With HSE, we obtain for Ag$_{2}$MgSr$_{2}$Ba [I4mm, #107] an energy of formation of -0.2 eV per atom.
Calculations on Sr2CN2F2 [P-3m1] with DD-r²SCANH yield a theoretical band gap of 6.9 eV.
With r²SCAN, we obtain for InAgSTe [I2$_{1}$2$_{1}$2$_{1}$, #24] an energy of formation of -0.5 eV per atom.
Calculations on ZnAu$_{2}$SiS$_{2}$Se$_{2}$ [C2, #5] with GGA-PBEsol (remark: doubtful) yield a static permittivity of 13.